First-principles data

Hf₃TaSb₄ in R3, (31̄2̄1) slab by r2SCAN → surface energy 1.15 J/m²
Co₅Ga₆ in Immm, (123) slab by r2SCAN → surface energy 1.54 J/m²